DFT results

Within PBEsol on HSE06 geometries, Cr_Ti in tetragonal SrTiO3 (I4/mcm) (charge +1, spin 1/2, about C1 symmetry, nucleus: Ti with 6 O at 1.83 to 2.09 Å, 3.94 Å from the atom with the most spin) (remark: not checked against measurements; some of the distortion may be the host's own; the sign means little, as η is near 1) is found to have an e²qQ/h of ⁴⁷Ti of -3.59 MHz.